Calculations on the transition state for diffusion of N into the Al-terminated γ-TiAl(110) surface (indices of the four-atom cell, the most weakly bound atom of an adsorbed layer of 4.4 N atoms/nm² (3 per cell), with the others left on the surface, between its most stable site up to 2.15 Å deep and that 2.15 to 5 Å deep) with rev-vdW-DF2 yield a maximum host-atom displacement induced by all N atoms in the cell of 0.41 Å and a host-lattice strain energy per cell due to all N atoms of 1.13 eV. With rev-vdW-DF2, we obtain for the transition-state structure for H diffusing into the Ti(0001) slab (1.9 H atoms/nm², between its most stable site up to 2.15 Å deep and that 2.15 to 4.3 Å deep) (remark: magnetic, but relaxed without spin) a maximum atomic displacement d<sub>max</sub> in the host of 0.57 Å and a deformation energy E<sub>def</sub> of the host lattice of 0.37 eV. Calculations on the transition state for diffusion of N into the Sc-terminated ScSi(010) surface (axes c < a < b, 1.7 N atoms/nm², between its most stable site on the surface and that up to 2.15 Å deep) with rev-vdW-DF2 yield a maximum atomic displacement d<sub>max</sub> in the host of 0.31 Å and a deformation energy E<sub>def</sub> of the host lattice of 0.84 eV. Calculations on H at a subsurface interstitial site of W(110) (the most weakly bound atom of an adsorbed layer of 10.5 H atoms/nm² (6 per cell), with the others left on the surface, most stable site up to 2.15 Å deep) with rev-vdW-DF2 yield a maximum host-atom displacement induced by all H atoms in the cell of 0.17 Å and a host-lattice strain energy per cell due to all H atoms of 0.46 eV. With rev-vdW-DF2, we obtain for the transition state for diffusion of N into the Mo/Si-terminated tetragonal MoSi2(110) surface (the most weakly bound atom of an adsorbed layer of 5.6 N atoms/nm² (3 per cell), with the others left on the surface, between its most stable site on the surface and that up to 2.15 Å deep) (remark: the saddle leads to a state with another adatom moved) a maximum host-atom displacement induced by all N atoms in the cell of 1.34 Å and a host-lattice strain energy per cell due to all N atoms of 2.38 eV. With rev-vdW-DF2, we obtain for subsurface interstitial H under the TiN(100) surface (the most weakly bound atom of an adsorbed layer of 9.8 H atoms/nm² (7 per cell), with the others left on the surface, most stable site 2.15 to 4.3 Å deep) a maximum host-atom displacement induced by all H atoms in the cell of 0.24 Å and a host-lattice strain energy per cell due to all H atoms of 1.29 eV. Calculations on atomic H on the Si/Ti-terminated TiSi(210) surface (axes b < c < a, 1.0 H atoms/nm², most stable site) with rev-vdW-DF2 yield a maximum atomic displacement d<sub>max</sub> in the host of 0.14 Å and a deformation energy E<sub>def</sub> of the host lattice of 0.07 eV. With rev-vdW-DF2, we obtain for the transition state for diffusion of H into the Si/Ti-terminated Ti5Si3(0001) surface (2.1 H atoms/nm², between its most stable site on the surface and that up to 2.15 Å deep) a maximum atomic displacement d<sub>max</sub> in the host of 0.07 Å and a deformation energy E<sub>def</sub> of the host lattice of 0.04 eV. With rev-vdW-DF2, we obtain for S adsorbed on Si-terminated IrSi(011) (axes b < a < c, 1.3 S atoms/nm², most stable site) a maximum atomic displacement d<sub>max</sub> in the host of 0.34 Å and a deformation energy E<sub>def</sub> of the host lattice of 0.40 eV. Calculations on Si-terminated PtSi(011) with F at the transition state for inward diffusion (axes b < a < c, 1.3 F atoms/nm², between its most stable site on the surface and that up to 2.37 Å deep) with rev-vdW-DF2 (remark: the saddle leads to a state with a displaced host atom) yield a maximum atomic displacement d<sub>max</sub> in the host of 1.72 Å and a deformation energy E<sub>def</sub> of the host lattice of 2.46 eV. With rev-vdW-DF2, we obtain for the transition-state structure for P diffusing into the Ru(10-11) slab (1.5 P atoms/nm², between its most stable site on the surface and that 2.15 to 4.3 Å deep) (remark: the saddle leads to a state with a displaced host atom) a maximum atomic displacement d<sub>max</sub> in the host of 0.72 Å and a deformation energy E<sub>def</sub> of the host lattice of 3.58 eV. With rev-vdW-DF2, we obtain for the transition-state structure for N diffusing into the Mo(111) slab (the most weakly bound atom of an adsorbed layer of 5.8 N atoms/nm² (3 per cell), with the others left on the surface, between its most stable site on the surface and that up to 2.15 Å deep) a maximum host-atom displacement induced by all N atoms in the cell of 0.44 Å and a host-lattice strain energy per cell due to all N atoms of 2.56 eV. With rev-vdW-DF2, we obtain for the inward-diffusion transition state of C at the stepped Rh(211) surface (1.4 C atoms/nm², between its most stable site up to 2.15 Å deep and that 2.15 to 4.3 Å deep) a maximum atomic displacement d<sub>max</sub> in the host of 0.32 Å and a deformation energy E<sub>def</sub> of the host lattice of 1.42 eV. Calculations on Co/Si-terminated CoSi<sub>2</sub>(110) with F at the transition state for inward diffusion (the most weakly bound atom of an adsorbed layer of 9.9 F atoms/nm² (8 per cell), with the others left on the surface, between its most stable site on the surface and that up to 2.15 Å deep) with rev-vdW-DF2 (remark: the layer reconstructs the surface, and other reconstructions may be lower; the saddle leads to a state with another adatom moved) yield a maximum host-atom displacement induced by all F atoms in the cell of 1.59 Å and a host-lattice strain energy per cell due to all F atoms of 5.34 eV. Calculations on S adsorbed on Si-terminated NbSi<sub>2</sub>(10-12) (1.0 S atoms/nm², most stable site) with rev-vdW-DF2 yield a maximum atomic displacement d<sub>max</sub> in the host of 0.95 Å and a deformation energy E<sub>def</sub> of the host lattice of 0.55 eV. With rev-vdW-DF2, we obtain for C49-TiSi<sub>2</sub>(021), Si termination, with F in a subsurface interstitial site (axes a < c < b, the most weakly bound atom of an adsorbed layer of 4.9 F atoms/nm² (4 per cell), with the others left on the surface, most stable site up to 2.37 Å deep) (remark: the real surface would probably be partly covered by its own adatoms; metastable, as a structure with a displaced host atom lies over 1 eV lower) a maximum host-atom displacement induced by all F atoms in the cell of 0.54 Å and a host-lattice strain energy per cell due to all F atoms of 2.46 eV. With rev-vdW-DF2, we obtain for N at a subsurface interstitial site of the Ni/Si-terminated NiSi(010) surface (axes b < a < c, 1.7 N atoms/nm², most stable site 2.15 to 4.3 Å deep) (remark: run without spin, though it may be magnetic) a maximum atomic displacement d<sub>max</sub> in the host of 0.54 Å and a deformation energy E<sub>def</sub> of the host lattice of 1.11 eV. With rev-vdW-DF2, we obtain for Si at a subsurface interstitial site of Cu(100) (1.7 Si atoms/nm², most stable site 2.15 to 4.3 Å deep) (remark: metastable, as a structure with a displaced host atom lies over 1 eV lower) a maximum atomic displacement d<sub>max</sub> in the host of 0.79 Å and a deformation energy E<sub>def</sub> of the host lattice of 2.79 eV. With rev-vdW-DF2, we obtain for P at a subsurface interstitial site of Nb(110) (1.6 P atoms/nm², most stable site 2.15 to 4.3 Å deep) a maximum atomic displacement d<sub>max</sub> in the host of 0.76 Å and a deformation energy E<sub>def</sub> of the host lattice of 2.53 eV. Calculations on subsurface interstitial N under the ferromagnetic Co(0001) surface (the most weakly bound atom of an adsorbed layer of 10.5 N atoms/nm² (5 per cell), with the others left on the surface, most stable site 2.15 to 4.3 Å deep) with rev-vdW-DF2 yield a maximum host-atom displacement induced by all N atoms in the cell of 0.33 Å and a host-lattice strain energy per cell due to all N atoms of 1.06 eV. Calculations on the transition-state structure for F diffusing into the Pd(111) slab (1.7 F atoms/nm², between its most stable site on the surface and that 2.15 to 4.3 Å deep) with rev-vdW-DF2 (remark: the saddle leads to a state with a displaced host atom) yield a maximum atomic displacement d<sub>max</sub> in the host of 4.07 Å and a deformation energy E<sub>def</sub> of the host lattice of 4.02 eV.